r²SCAN+rVV10 predicts that a surface Ti atom (bonded to H and 7 Si, and to B of the adsorbate; level with the adsorbate-free surface's top heavy atom) beside intact adsorbed BH3 on bare C54-TiSi2(001) (coverage 0.64 per nm²) (remark: the thin slab distorts; the surface is metastable, as it has a lower form; a bond of the surface opens) has a bond length d(Ti-H) of 2.08 Å, a distance from Ti to its nearest bonded Si neighbour of 2.50 Å, a longest Ti–Si bond length of 2.92 Å and a distance from surface Ti to the bonded B atom of the adsorbate of 2.80 Å. r²SCAN+rVV10 gives a surface Ti atom (bonded to H and 9 Ti, and to 2 O of the adsorbate; 0.1 Å above the adsorbate-free surface's top heavy atom) beside reacted hexafluoroacetylacetone (enol) (split into C5HF4O2 (on Ti), 2 × F (on Ti) and H (on Ti)) on adsorbate-free Ti (0001) facet (adsorbed at an areal density of 0.84/nm²) (remark: other products may be lower) a bond length d(Ti-H) of 1.98 Å, a smallest bonded Ti–Ti distance of 2.77 Å, a maximum Ti–Ti bond length of 3.01 Å, a shortest Ti–O bond length to the adsorbate of 2.09 Å and a longest surface–adsorbate Ti–O bond of 2.17 Å. r²SCAN+rVV10 predicts that a surface Ti atom (bonded to H and 5 N; 0.1 Å above the adsorbate-free surface's top heavy atom) beside the adsorbed product of the step SiH4 → SiH3* + H* on clean (100)-oriented TiN surface (adsorbed at an areal density of 0.86/nm²) (remark: the program warned about the relaxation's electronic state; the product may have lower forms) has a bond length d(Ti-H) of 1.75 Å, a distance from Ti to its nearest bonded N neighbour of 2.12 Å and a longest Ti–N bond length of 2.24 Å.